{"formula": "Ga2AlSb3", "sg": "P3m1", "case": "neutral Sb vacancy (site 2 of 6), 36-atom simulation cell, with respect to the elemental phases", "xc": "r2SCAN+D4", "remark": "doubtful: it includes the strain energy of another functional's geometry", "energy of formation [eV]": 3.52}
{"formula": "CuZnO2", "sg": "P3m1", "case": "neutral Zn-on-Cu antisite defect (site 3 of 3), 48-atom simulation cell, with respect to the elemental phases", "xc": "DFT (LDA)", "remark": "doubtful: it includes the strain energy of another functional's geometry", "energy of formation [eV]": -1.94}
{"formula": "BeZnO2", "sg": "I-42d", "case": "neutral Zn vacancy, 32-atom simulation cell, with respect to the elemental phases", "xc": "DFT-PBE", "energy of formation [eV]": 4.67}
{"formula": "Sn3GeO8", "sg": "Immm", "case": "neutral Ge-on-Sn antisite defect (site 2 of 2), 24-atom simulation cell, with respect to the elemental phases", "xc": "MACE-MPA-0 (machine-learned potential)", "energy of formation [eV]": 0.59}